the reaction Al(Me-amd)* → Al* + Me-amd* on Al-terminated θ-CuAl2(001) precovered with 10.9 Al per nm², 1.46 nm² cell, Me-amd: N,N'-dimethylacetamidinate by rev-vdW-DF2 (remark: this method missed its lab check on clean surfaces' barriers; the surface itself rearranges; the saddle has no imaginary mode on a rigid slab) → energy barrier for the surface reaction from the adsorbed initial state 0.60 eV
amidinate ligand loss from Al(N(CH₃)₂)2(Me-amd)* to give Al(N(CH₃)₂)2* and Me-amd* on Al/Ni-terminated NiAl(110), Me-amd: N,N'-dimethylacetamidinate by r2SCAN+rVV10//rev-vdW-DF2 (remark: the same calculation in rev-vdW-DF2 missed its lab check; the saddle is mainly another motion than the bond's breaking) → energy barrier for the surface reaction from the adsorbed initial state 0.55 eV, saddle-point energy with respect to the gaseous reactant -2.00 eV
AlH₂F(ads) → AlH₂(ads) + F(ads) on Al-terminated Al₃Ta(110) by RPBE//rev-vdW-DF2 (remark: the top lies below the separated reactants or products) → energy barrier for the surface reaction from the adsorbed initial state 0.59 eV, saddle-point energy with respect to the gaseous reactant -0.98 eV
PH₂(ads) → PH(ads) + H(ads) on Al-terminated RuAl(100) by r2SCAN+rVV10//rev-vdW-DF2 (remark: the same calculation in rev-vdW-DF2 missed its lab check; the saddle has no imaginary mode on a rigid slab) → energy barrier for the surface reaction from the adsorbed initial state 0.51 eV
step with initial state cyclo[C(CH₂CH₃)(O)CHCHCHCH]* and final state CH₃CH₂C(O)CHCHCHCH* on Co (0001) by r2SCAN+rVV10//rev-vdW-DF2 (remark: the same calculation in rev-vdW-DF2 missed its lab check) → energy barrier for the surface reaction from the adsorbed initial state 0.64 eV
dissociation of adsorbed SiCl₂F₂ into SiClF₂* and Cl* on Si-terminated t-WSi₂(112) (tetragonal) by RPBE//rev-vdW-DF2 (remark: the saddle is mainly another motion than the bond's breaking; the reactant is unbound in this method, so this means little) → energy barrier for the surface reaction from the adsorbed initial state 0.66 eV
the reaction Al(acac)* → Al* + acac* on Mo(111), acac: acetylacetonate by rev-vdW-DF2 (remark: this method missed its lab check; DFT didn't follow the whole path) → energy barrier for the surface reaction from the adsorbed initial state 0.89 eV
the reaction CH3OH* → CH2OH* + H* on Rh(111) precovered with 9.9 CO per nm², 1.01 nm² cell by RPBE//rev-vdW-DF2 (remark: the barrier may be too high, as the path starts above the reactants' lowest state; the reactant is unbound in this method, so this means little) → energy barrier for the surface reaction from the adsorbed initial state 0.91 eV
the reaction CH2OH* → HCHO* + H* on Mo/N-terminated β-Mo2N(001) by RPBE//rev-vdW-DF2 (remark: the program warned about an electronic state) → energy barrier for the surface reaction from the adsorbed initial state 0.73 eV
transfer of C₂H₄ from adsorbed Ir(C₂H₄) to the Ir(211) surface, leaving an Ir adatom by RPBE//rev-vdW-DF2 → energy barrier for the surface reaction from the adsorbed initial state 0.84 eV
loss of F from Al(CH₃CH(CH₂)CH₃)2F* to form Al(CH₃CH(CH₂)CH₃)2* + F* on the CoAl(110) facet with a mixed aluminum–cobalt top layer by r2SCAN+rVV10//rev-vdW-DF2 (remark: the same calculation in rev-vdW-DF2 missed its lab check; only an estimate, as no saddle converged; the slab's lower magnetic state isn't used) → energy barrier for the surface reaction from the adsorbed initial state 0.43 eV, saddle-point energy with respect to the gaseous reactant -1.81 eV
reaction chd* → cyclo[CH2CHCHCHCHCH]* + H* on Si-terminated Mo5Si3(110), chd: 1,3-cyclohexadiene by r2SCAN+rVV10//rev-vdW-DF2 (remark: the same calculation in rev-vdW-DF2 missed its lab check; the barrier may be too low, as DFT didn't follow the whole path) → energy barrier for the surface reaction from the adsorbed initial state 1.10 eV, saddle-point energy with respect to the gaseous reactant -0.93 eV